Simulation summary

Formula  Symmetry  Case  Theory  Result
trigonal FeGa2S4 (iron thiogallate)  P-3m1, no. 164  in the ferromagnetic phase  DFT-LDA  density of states N(E) averaged over approximately EF ± 0.4 eV 0.583 states/eV per atom; spin polarization near EF -57.10 %; largest on-site spin moment 3.083 Bohr magnetons
tetragonal ordered ScHf0.5Zr1.5Zn3  I4mm, no. 107  under biaxial strain of -1% in the (001) plane  HISS  density of states N(E) averaged over approximately EF ± 0.4 eV 0.467 states/eV per atom